Calculations on RuSbTe(010) (P2_1) (Te-terminated, with Ru beneath) with r2SCAN yield a work function of 4.65 eV.

With r2SCAN, we obtain for MnCo3Ga2(001) (Cmmm) (MnGa2-terminated, with 3 Co beneath) a work function of 3.71 eV.

With r2SCAN, we obtain for UMn2Ge2(001) (I4/mmm) (Ge-terminated, with Mn beneath) a work function of 5.09 eV.

Calculations on YNiAl(11-21) (P-62m) (terminated by 2 Ni, with 2 Y beneath) with r2SCAN yield a work function of 3.36 eV.

Calculations on Y2Al(100) (Pnma) (Y-terminated, with Y beneath) with r2SCAN yield a work function of 2.56 eV.

With r2SCAN, we obtain for eta-carbide Mo4Co2C(100) (Mo2C2-terminated, with 2 Co beneath) a work function of 4.24 eV.

Calculations on the (101) surface of Sc2Ti2SbAs (I4mm) (ending in Sc over Ti) with r2SCAN yield a work function of 3.61 eV.

With r2SCAN, we obtain for TiMnFeGe(111) (F-43m) (Ti-terminated, with Fe beneath) a work function of 3.58 eV.